DFT results

ordered Ga0.8Al0.2Sb in I-4, no. 82 / DFT (LDA) / elastic tensor component C13 40.16 GPa / elastic tensor component C33 88.61 GPa / elastic tensor component C44 42.86 GPa / Voigt-Reuss-Hill Poisson ratio ν_VRH 0.248 / calculated Vickers hardness (empirical relation) 5.148 GPa / polycrystalline longitudinal sound velocity 4.323 km/s